DFT results

Within r2SCAN+DMFT at 600 K with a fixed double counting, paramagnetic, tau4-FeAl3Si2 (space group Pbcn) is found to have an E_g (DMFT, paramagnetic) of 0.0 eV, a m*/m_band (DMFT) of 1.08, a Sommerfeld parameter γ per f.u. in dynamical mean-field theory (DMFT) of 4.2 mJ/(mol K²), a largest equal-time local moment ⟨m_z²⟩^(1/2) from dynamical mean-field theory (DMFT) of 1.56 μ_B and a largest long-lived local moment along one axis in paramagnetic DMFT of 0.09 μ_B.

TiNi2Si2Bi (space group Pmmm) was studied in r2SCAN, where its mean atomic volume equals 16 Å³ per atom.

Th3SeS2 (space group P-6m2) was studied in r2SCAN, where its shear modulus equals 45 GPa and its modulus of elasticity equals 117 GPa.

Within r2SCAN, MnAl3Ge (manganese aluminum germanide) (space group Pmm2) is found to have a net magnetization of 0.0 μB/atom.